When Mn4GaAl in Cmmm is calculated with r2SCAN+rVV10, the atomic volume is 11.2 A^3/atom. When L21 AlCo2Ta (-1.5% uniaxial strain along [110]) is calculated with mBEEF, the atomic volume is 12.7 A^3/atom.